Simulation summary

## NbRu6Ta2Ti3 (space group I4/mmm, #139), neutral V_Ti (site 1 of 2), periodic cell with 24 atoms
r²SCAN-L results
DOS within ~0.4 eV of E_F: 0.587 states/eV per atom

## C3GeSi8 (space group Pmm2, #25), neutral V_C (next to 2 C), periodic cell with 48 atoms
HSE results
DOS within ~0.4 eV of E_F: 0.201 states/eV per atom